Hf3Sc3Mn2Ru4 (I4/mmm) by r2SCAN meta-GGA (remark: doubtful: it includes the strain energy of another functional's geometry) → energy of mixing from Sc3MnRu2 and Hf3MnRu2 in the P4/mmm structure 6.813 meV/atom